Crystal; Space group; Method; Remark; Result
vanadium(III) bromide (VBr₃); R-3, rhombohedral; RPBE//rev-vdW-DF2; "not checked against measurements; open d shells are described poorly without a U"; harmonic enthalpy of formation at 298 K (from solid V and Br2 gas at 1 bar) -0.858 eV/atom
ZrCl4; P2/c; r2SCAN+rVV10//rev-vdW-DF2; "not checked against measurements; has imaginary modes"; harmonic enthalpy of formation at 298 K (from solid Zr and Cl2 gas at 1 bar) -2.147 eV/atom